Computed values

formula & case & functional & remark & mean Z*$_{aa}$(Ti) [e] & mean Ti BEC along b [e] & average Born effective charge of Ti along the c axis [e] & mean Z*$_{aa}$(O) [e] & mean O BEC along b [e] & average Born effective charge of O along the c axis [e] \\
\hline
BaTiO$_{3}$ (perovskite, 8 f.u. cell, 3 Hf in place of Ti) & one quasirandom supercell, relaxed to zero stress, Cm, pseudocubic axes chosen so that a ≤ b ≤ c & PBEsol on r2SCAN+rVV10 geometries & not checked against measurements & 5.97 & 5.65 & 5.65 & -2.98 & -2.88 & -2.88 \\